Computed values

Rb3NaAu4 [I-4m2, no. 119]
functional: mBJ
theoretical mBJ band gap indirectness (E_dir − E_g): 1.15 eV

Zr6CoSb2 [P-62m]
functional: DFT-PBE
volume per atom: 21 Å³ per atom

CuCd2(PO4)2 [P-1, no. 2]
functional: DFT-r2SCAN
largest local moment: 0.70 μ_B
saturation magnetization: 0.00 T
energy change from FM to the most stable non-FM ordering: -1 meV per magnetic atom

NiIrBe [I4mm, no. 107]
functional: DFT-r2SCAN
remark: the magnetic order is undecided
largest local moment: 0.55 μ_B
saturation magnetization: 0.29 T
magnitude of the spin polarisation P at the Fermi energy: 31 %
energy change from FM to the most stable non-FM ordering: 4 meV per magnetic atom

SbNS2F6 [C2/m, no. 12]
functional: r2SCAN+D4
calculated density: 3.18 g cm⁻³
signed distance to the hull of all other phases (positive above): 65 meV per atom

Na2LiVO4 [I-4, no. 82]
functional: DFT-r2SCAN
calculated density: 2.70 g cm⁻³
signed distance to the hull of all other phases (positive above): 16 meV per atom
energy of cohesion: 4.87 eV/atom

Zr2Pb15S3 [P-6m2]
functional: DFT-r2SCAN
largest local moment: 0.18 μ_B
saturation magnetization: 0.00 T
magnitude of the spin polarisation P at the Fermi energy: 0.0 %
energy change from FM to the most stable non-FM ordering: -11 meV per magnetic atom

GaRuO4 [I41md]
functional: a study of an altermagnet's splitting in HSE06 (with r2SCAN+rVV10's k-mesh correction)
average altermagnetic splitting ⟨ΔE⟩ from HSE06: 0.117 eV